Computed values

Within GFN1-xTB (tight binding), 4H-germanium ((0001)-plane biaxial strain: +2%) is found to have a total energy per atom referenced to zero strain of 8.069 meV per atom and a mean in-plane stress σ∥ (positive = tensile) of 2.508 GPa. Within MACE-MPA-0 (machine-learned potential), Ni5Au2 in C2/m (-3% biaxial strain in the (001) plane) is found to have a total energy per atom referenced to zero strain of 17.17 meV per atom and a mean in-plane stress σ∥ (positive = tensile) of -7.241 GPa. Within PBE, zinc-blende gallium(III) antimonide in F-43m, No. 216 ((110)-plane biaxial strain: +0.75%) is found to have a total energy per atom referenced to zero strain of 0.864 meV per atom and a mean in-plane stress σ∥ (positive = tensile) of 0.707 GPa. Within SevenNet-0 (machine-learned potential), tetragonal Cu2PbSnTe4 in I-4, No. 82 ((100)-plane biaxial strain: +0.8%) is found to have a total energy per atom referenced to zero strain of 0.326 meV per atom and a mean in-plane stress σ∥ (positive = tensile) of 0.197 GPa.